Calculated properties

* bare Ru(0001), inhibitor layer of 3-hexyne (bound by hexyne → C6H9* + ½ H2), 1.57 nm² cell: r2SCAN+rVV10 (remark: this method missed its lab check on layers' densities and losses) reaction energy per added molecule from 0 to 0.6 per nm² -3.16 eV, reaction energy per added molecule from 0.6 to 1.3 per nm² -3.08 eV, reaction energy per added molecule from 1.3 to 1.9 per nm² -3.03 eV, reaction energy per added molecule from 1.9 to 2.5 per nm² -2.86 eV, reaction energy per added molecule from 2.5 to 3.2 per nm² -1.37 eV, reaction energy per added molecule from 3.2 to 3.8 per nm² -0.76 eV
* decomposition of *B2 to 2 *B over IrSi(011) with Si termination (axis convention b < a < c): r2SCAN+rVV10//rev-vdW-DF2 (remark: the same calculation in rev-vdW-DF2 missed its lab check) activation barrier relative to the adsorbed reactant 1.59 eV
* bare tungsten(110), reaction [C2H5O]* + MoCl5 → Cl* + [C2H5O]MoCl4* at a full inhibitor layer of ethanol (bound by EtOH → C2H5O* + ½ H2; 6.7 per nm²), less one molecule per cell,, 1.48 nm² of surface per supercell: r2SCAN+rVV10 (remark: not checked against measurements; the reference layer relaxed to a lower form; the separated products may be too high) reaction energy including product desorption, relative to the separated reactants -0.53 eV
* the reaction Mo(CH3C(CH2)(CH3)N)((CH3)3CN)Cl2* → Mo((CH3)3CN)Cl2* + CH3C(CH2)(CH3)N* on Mo(110): harmonic transition-state theory on optB88-vdW//rev-vdW-DF2 (remark: the same calculation in rev-vdW-DF2 missed its lab check on barriers; a bond is so stretched that an adsorbate may be little more than its pieces; the barrier may be far too high, as the path may not begin at the reactant's lowest pose; further bonds break past the saddle) log10 of the reverse rate constant in s⁻¹ at 300 °C, per site at unit coverages 6.6
* adsorbed SiF on Ir(111): RPBE//rev-vdW-DF2 (remark: the same calculation in rev-vdW-DF2 missed its lab check) formation energy E_f with respect to gaseous HF, SiH4 and H2 -2.77 eV
* dissociation of Mo(NH3)(CO)3* into Mo(NH3)(CO)2* and CO* on Mo/N-terminated β-Mo2N(001): optB88-vdW//rev-vdW-DF2 (remark: this method puts whole depositions too far uphill; the surface itself rearranges) energy change of the surface reaction, each species adsorbed on its own -0.50 eV
* LaSi2 (lanthanum disilicide) (I4_1/amd), off-center La on the Si site: r2SCAN + dilute-defect thermodynamics (remark: not checked against measurements) low-temperature effective formation energy at exact stoichiometry 5.88 eV
* rhombohedral perovskite LAO, V_La–V_O, most stable geometry for each charge state: DD-r2SCAN (remark: rough, as the host's stress is far from linear; not checked against measurements) relaxation volume of the defect with charge 0 -0.4 Å³
* gas-phase reaction Ru(dmp)3 → Ru(dmp)2 + dmp, dmp: 3-dimethylaminopropyl: ωB97M(2)//PBE0-D3(BJ) (remark: not checked against measurements) bond dissociation enthalpy (BDE) at 298 K 196.7 kJ/mol
* gas-phase dissociative ionization e⁻ + GaEt2Cl → GaEtCl + C2H5⁺ + 2 e⁻: B2GP-PLYP-D3(BJ)//ωB97X-D3(BJ) (remark: not checked against measurements) thermochemical reaction threshold ΔE(0 K) 11.00 eV
* amorphous Si3N4 with 4.3 NH2 and 4.3 NH per nm², reaction [C11H19O2]* + Ru(EtCp)2 → EtCp* + [C11H19O2]Ru(EtCp) (Ru(EtCp)2 = bis(ethylcyclopentadienyl)ruthenium) at a full inhibitor layer of 2,2,6,6-tetramethyl-3,5-heptanedione (enol) (bound by Hthd + NH2* → C11H19O2* + NH3; 1.7 per nm²), less one molecule per cell,, 1.16 nm² cell, gas at 10 Pa: transition-state theory on ωB97M-V//r2SCAN+rVV10 (remark: not checked against measurements; crowded by its periodic images; from a constrained structure, not a true saddle; its edge-sharing tetrahedra may be unusually reactive; one patch of a glass that a learned potential made; the reference layer relaxed to a lower form; the slab has a lower form; with estimated vibrations) log10 of the forward rate constant from the adsorbed state (s⁻¹) at 250 °C -61.1
* gas-phase dissociation Hf(OEt)4⁺ → Hf(OEt)3⁺ + OEt: ωB97M-V//ωB97X-D3(BJ) (remark: not checked against measurements; a structure keeps a stray imaginary mode) dissociation energy at 0 K 2.04 eV
* the reaction SiCl2F* → SiClF* + Cl* on Ni/Si-terminated NiSi(111): rev-vdW-DF2 (remark: this method missed its lab check) activation barrier relative to the adsorbed reactant 0.21 eV
* amorphous SiO2 with a surface OH density of 4.1 nm⁻², band of the Si-I stretch of I bonded to Si (mixed with the skeletal bend at SiH2 bonded to I and O; one mode per cell) at the reacting site after the step O-H* + SiH2I2 → O-SiH2I* + HI, computational cell 1.5 nm² in area: GGA-PBEsol (remark: not checked against measurements; one small patch, and a learned potential made the glass; the product may have lower forms; less sure, as it couples to atoms that were held) IR band intensity per simulation cell (electric field along the surface normal) 0.5 km/mol
* free-standing (100) slab of tetragonal (P42/nmc) HfO2 with 8 cation layers, Miller indices referred to a 3.6 × 3.6 × 5.2 Å cell, 3 HF adsorbed per 37 Å² surface cell on each side: one-shot HSE06 on r2SCAN+rVV10 orbitals and geometries (remark: not checked against measurements; it may have no barrier to the lower form; sensitive to the arrangement of H; only metastable; the k-mesh can miss a band edge) mean ionization potential (IP) of the top and bottom surfaces 8.48 eV, electron affinity averaged over both surfaces 2.16 eV, calculated band gap E_g (counting any surface states) 6.3 eV
* H interstitial in an amorphous Ga-Zn mixed oxide (Ga:Zn = 1:2 by moles of metal), -1 charge, hydroxyl H on an O linked to Zn at 2.06, 2.10, 2.12 Å, next O at 1.66 Å from H: r2SCAN meta-GGA (remark: a learned potential made the glass; this method's wavenumbers just missed their lab check) harmonic ν(O-H) 2923 1/cm, oxygen–hydrogen bond length 1.006 Å, Bader charge of H 0.61 e
* amorphous In-Ga-Zn-O (In:Ga:Zn = 2:1:2), In atom (bonded to 5 O; 3.26 Å from the defect) at an O vacancy (charge +2; the missing O was bonded to 3 In; nearest metals In at 2.5 Å, In at 2.5 Å, In at 2.5 Å, In at 3.3 Å and Zn at 3.4 Å): r2SCAN meta-GGA (remark: not checked against measurements; a learned potential made the glass; includes a lasting rearrangement of the glass; without the cell's charged background, about 0.2 eV higher per unit of positive charge; with the core hole its sign may differ) In 1s binding energy shift without final-state effects, relative to the In average in the defect-free film 0.01 eV, In 1s binding energy shift without final-state effects, relative to the same atom in the absence of the defect 0.03 eV
* reactant complex of the gas-phase oxidative addition Mo(CH2CHCH2)Cp(CO) + NH3 → MoH(CH2CHCH2)(NH2)Cp(CO), calculated as a singlet: ωB97M-V//ωB97X-D3(BJ) (remark: not checked against measurements) enthalpy minus the summed enthalpies of the isolated reactants, all at 298 K -113.2 kJ/mol
* gas-phase dissociation IrCp(CO)(py) → Ir(CO)(py) + Cp, py: pyridine: B2GP-PLYP-D3(BJ)//ωB97X-D3(BJ) (remark: not checked against measurements) bond dissociation energy at 0 K 3.30 eV
* glassy Hf2Si2O5N2, reaction Hf-O + H2O → Hf-OH + H-O of one molecule with one Hf-O bond, one 2.02 Å Hf-O bond singled out for a low TS, attacked Hf center bearing 3 O and 2 N, outgoing O attached to 3 Hf with its other bonds 122° and 133° from the one that breaks: transition-state theory on r2SCAN+rVV10 (remark: not checked against measurements; a learned potential made the glass; other bonds change too; the search is unsure in glasses with a metal; the attacked bond doesn't fully break; no tunnelling or back reaction) log10(k/s⁻¹) at 400 °C, with the molecule already next to the bond 7.4, log10 per-bond rate (s⁻¹, equilibrated with 1 bar of gas, 400 °C) 7.4, log10(k/s⁻¹) at 900 °C, with the molecule already next to the bond 9.9, log10 per-bond rate (s⁻¹, equilibrated with 1 bar of gas, 900 °C) 9.2
* Cu adatom on free-standing 1L 1H-TaS2 with one V_Ta point defect: RPBE on rev-vdW-DF2 geometries (remark: not checked against measurements; a trap on the path costs more to leave; leaving the opening costs more) through-plane migration barrier across the sheet from the landing site 0.02 eV
* CH3CH2CH3* on Al/Rh-terminated RhAl(110): RPBE//rev-vdW-DF2 (remark: the same calculation in rev-vdW-DF2 missed its lab check) adsorption energy E_ads (negative = bound) 0.19 eV, E_form using CH4 gas and H2 gas as references 1.79 eV
* SiH2F2 on Si-terminated hexagonal MoSi2(10-11): rev-vdW-DF2 longest intra-adsorbate F-Si bond length 1.61 Å, r(Si–H) within the adsorbate 1.48 Å
* Rh (rhodium metal) (Fm-3m), free-standing [111] nanowire (d = 0.56 nm), 12 atoms per period: r2SCAN meta-GGA (remark: magnetic here, unlike the bulk, perhaps spuriously) average relaxation-induced bond strain with respect to the ideal as-cut geometry -2.5 %, largest center-to-center distance between atoms across the nanowire 4.5 Å
* H interstitial in an amorphous SiO2 stack sandwiched between TiN(001) electrodes, with 1.7 more O atoms per nm², 2.0 Å from the outermost atomic plane of the electrode at interface 1, 8.6×10¹³ cm⁻²: HSE06 hybrid DFT (remark: one site in one model; only its sign was checked against measurements) electron barrier shift (positive for an increase in effective work function) 0.26 eV
* dissociation of an isolated BH2F molecule into BHF and H⁻ upon capture of a free electron: B2GP-PLYP-D3(BJ)//ωB97X-D3(BJ) (remark: not checked against measurements) thermochemical reaction threshold ΔE(0 K) 3.88 eV
* gaseous YOCl, name: chlorooxoyttrium: binary-encounter-Bethe (BEB) theory on Hartree-Fock orbitals with an ωB97M-V threshold (remark: not checked against measurements; Hartree-Fock's electronic state may differ from DFT's) peak value of the total electron ionisation cross-section Q_ion 9.81 Å², electron energy at which the ionization cross section peaks 72 eV
* the reaction ZnCl* + H* → Zn* + HCl* on Cu(111): optB88-vdW//rev-vdW-DF2 (remark: this method puts whole depositions too far uphill) energy change of the surface reaction, each species adsorbed on its own 1.25 eV
* stack of MoSe2, WSe2 and WSe2 (bottom to top) in AbA BcB AbA stacking, sites labeled bottom to top, uppercase for anions and lowercase for cations, strained to the same lattice parameter: r2SCAN+rVV10 (remark: not checked against measurements) VBM at Γ relative to the vacuum level above -5.111 eV, contribution of layer 1 from the bottom to the valence band maximum 14 %, contribution of layer 2 from the bottom to the valence band maximum 63 %, contribution of layer 3 from the bottom to the valence band maximum 23 %, CBM at K vs. vacuum (top surface) -3.966 eV, layer-projected weight of the conduction band minimum (CBM) on layer 1 from the bottom 100 %
* rutile-type TiO2 with 2 substitutional Al on the Ti sublattice and 1 vacancy on the O sublattice per 8-formula-unit cell, (110) film with 50% of its lattice mismatch to RuO2 taken up as strain, most stable arrangement identified, monoclinic Cm, axes as in ideal rutile, taking a ≤ b: DFT-LDA (remark: the same calculation in r2SCAN+rVV10 missed its lab check; r2SCAN+rVV10 missed a lab check of how strain shifts anatase's soft mode; undoped rutile TiO2 comes out much too soft) frequency of the a-polarised soft phonon 267 1/cm, ω_soft (E ∥ b) 267 1/cm, soft-mode frequency along the c axis 121 1/cm, fractional soft-mode contribution to ε_ion along a 0.17, proportion of the ionic dielectric response along b arising from the soft phonon 0.17, proportion of the ionic dielectric response along c arising from the soft phonon 0.57
* Si(100)-(2×1), with one H on each dimer atom, etch step (*Si)2(*SiH)SiH + H(g) → (*Si)2SiH2 + *SiH• (H• breaking the Si-Si dimer bond), 1.18 nm² cell: ωB97M-V//r2SCAN+rVV10 with a CCSD(T) cluster correction (remark: not checked against measurements) ΔE from the separated reactants to the product -1.24 eV
* monoclinic zirconium dioxide, Cu_Zr center, charge -2, spin 1/2, about C1 symmetry, nucleus: Zr with 7 O at 1.99 to 2.29 Å, 3.75 Å from the atom with the most spin: HSE06 hybrid DFT (remark: hardly checked against measurements for such a metal; the isotropic part is numerically unsure by about 3 MHz; the isotropic part lacks core polarization) ⁹¹Zr principal hyperfine coupling constant of smallest magnitude -3.31 MHz, intermediate-magnitude principal value of the ⁹¹Zr hyperfine tensor -3.64 MHz, ⁹¹Zr hyperfine interaction tensor eigenvalue of greatest magnitude -5.78 MHz